First-principles data

According to ωB97M-V//ωB97X-D3(BJ), the gas-phase dissociation Se(SMe)2⁺ → Se(SMe) + SMe⁺ (remark: not checked against measurements) has an E_diss at 0 K of 3.24 eV.
According to ωB97M-V//ωB97X-D3(BJ), InF2Cl⁺ → InFCl⁺ + F (gas phase) (remark: not checked against measurements) has an E_diss at 0 K of 1.19 eV.
According to ωB97M-V//ωB97X-D3(BJ), the gas-phase dissociation Ta(OMe)3⁺ → Ta(OMe)2 + OCH3⁺ (rearranged) (remark: not checked against measurements; a ground state's spin is unsure) has an E_diss at 0 K of 6.07 eV.
At the ωB97M-V//ωB97X-D3(BJ) level, the gas-phase dissociation MoMeCl⁻ → MoMe⁻ + Cl (remark: not checked against measurements) shows an E_diss at 0 K of 4.99 eV.
According to ωB97M-V//ωB97X-D3(BJ), the gas-phase dissociation Hdmamp⁺ → (CH3)2NCH2C(CH3)2⁺ (rearranged) + OH (parent molecule: 1-dimethylamino-2-methyl-2-propanol) (remark: not checked against measurements) has an E_diss at 0 K of 2.01 eV.
According to ωB97M-V//ωB97X-D3(BJ), the gas-phase dissociation CrO2(OH)2⁻ → CrO(OH)2 + O⁻ (remark: not checked against measurements; unsure, as CCSD(T) disagrees; the double hybrid and the other functionals disagree) has an E_diss at 0 K of 5.34 eV.
At the ωB97M-V//ωB97X-D3(BJ) level, the gas-phase dissociation HNEt2⁺ → CH3CHNHCH2CH3⁺ + H (parent molecule: diethylamine) (remark: not checked against measurements) shows an E_diss at 0 K of 1.07 eV.
According to ωB97M-V//ωB97X-D3(BJ), the gas-phase dissociation ZrCl4(PMe3)⁺ → ZrCl3(PMe3)⁺ + Cl (remark: not checked against measurements) has an E_diss at 0 K of 2.14 eV.
At the ωB97M-V//ωB97X-D3(BJ) level, the gas-phase dissociation SiH2(CF3)⁺ (rearranged) → SiH2⁺ + CF3 (remark: not checked against measurements) shows an E_diss at 0 K of 5.01 eV.
At the ωB97M-V//ωB97X-D3(BJ) level, the gas-phase dissociation SeMe(NCO)⁺ → SeMe + NCO⁺ (remark: not checked against measurements) shows an E_diss at 0 K of 5.74 eV.
At the ωB97M-V//ωB97X-D3(BJ) level, the gas-phase dissociation AsH2(OMe)⁺ → AsH(OMe)⁺ + H (remark: not checked against measurements) shows an E_diss at 0 K of 1.69 eV.
According to ωB97M-V//ωB97X-D3(BJ), the gas-phase reaction PbOF⁻ → PbF⁻ + O (remark: not checked against measurements) has an E_diss at 0 K of 4.52 eV.
According to ωB97M-V//ωB97X-D3(BJ), the gas-phase dissociation HfCp2(OH)⁻ → HfCp(OH) + Cp⁻ (remark: not checked against measurements; spin-contaminated; more diffuse functions might bind the anion more; the ion is at best metastable) has an E_diss at 0 K of 2.49 eV.
According to ωB97M-V//ωB97X-D3(BJ), the gas-phase dissociation CH2=CHCN⁻ → CH2CCN + H⁻ (parent molecule: acrylonitrile) (remark: not checked against measurements; more diffuse functions might bind the anion more; the ion is at best metastable; a dipole-bound anion wouldn't show in this basis) has an E_diss at 0 K of 3.70 eV.
At the ωB97M-V//ωB97X-D3(BJ) level, the O⁻ + RuF4 dissociation channel of isolated RuOF4⁻ (remark: not checked against measurements; unsure, as CCSD(T) disagrees; a ground state's spin is unsure) shows an E_diss at 0 K of 6.25 eV.
At the ωB97M-V//ωB97X-D3(BJ) level, the gas-phase dissociation BMeI⁺ → BMe⁺ + I (remark: not checked against measurements) shows an E_diss at 0 K of 4.66 eV.